- Na2Li4PSb (Pmm2): optPBE-vdW minimum optical phonon frequency ω_min at the Γ point (imaginary modes negative) 72.43 cm^-1